Computed values

DFT (LDA) predicts that a sheet of Bi2Te3 has a lowest optical phonon at the zone centre (negative if imaginary) of 41.31 cm⁻¹.
AM05 predicts that monoclinic Fe3Co5 [No. 6] has a net moment of 1.95 μB per atom.
EAM (force field) predicts that WTaCo6 [P-6m2] (remark: without LO-TO splitting) has a top optical phonon of 299 cm⁻¹.
DFT (PBEsol) gives monoclinic Pb7S5Te2 [No. 12] (uniaxially strained by +0.75% along [010]) a lattice constant a of 14.16 Å, a lattice constant b of 4.321 Å, a lattice constant c of 12.82 Å, a density of 7.948 g/cm³, a mean distance to the nearest neighbour of 2.967 Å and a shortest distance from S to its first shell of neighbours of 2.915 Å.
DFT (PBEsol) predicts that tetragonal ordered Zn0.5Hg0.5S [No. 123] has a calculated band gap of 0.00 eV.
PET-OMat-S (machine-learned potential) gives PbFeO2 [P4/mmm] a bulk modulus of 101 GPa.
DFT (PBE) gives cubic SrSnNbTiO6 [No. 216] a density of states within about 0.2 eV of the Fermi level of 0.269 states/eV per atom.
revPBE+D3 predicts that MgZnO2 [Pmn21] (-2% uniaxial strain along [010]) has a volume of 12.3 Å³ per atom.
DFT (PBE) predicts that α-CsPbBr3 has a calculated band gap of 1.79 eV.
DFT (LDA) predicts that monoclinic ScGa2PO7 [No. 8] (uniaxially strained by +0.75% along [010]) (remark: doubtful) has a hole mass (harmonic mean over directions) of 4.375 m_e.
DFT (PBEsol) predicts that Zr4CN3 [Cmmm] (-2% uniaxial strain along [001]) has a density of states within about 0.2 eV of the Fermi level of 0.278 states/eV per atom.
DFT (PBE) predicts that hexagonal AgIn [No. 187] has a volume of 21.4 Å³ per atom.
r2SCANh predicts that trigonal MgZnSbI [No. 156] (lattice fixed to that of MgZnAsI) has a calculated smallest direct gap of 0.293 eV.
DFT (PBE) gives a free-standing 2D crystal of InTe a mean in-plane Young's modulus of the sheet of 38.31 N/m.
r2SCAN+rVV10 gives rhombohedral ordered Ga0.5Al0.5N [No. 160] (R3m site ordering, fraction of unlike pairs = 38%) (remark: doubtful: it includes the strain energy of another functional's geometry) an energy of formation of -1.18 eV per atom.
DFT (PBE) predicts that a free-standing 2D crystal of GaTe has a calculated smallest direct gap of 1.828 eV.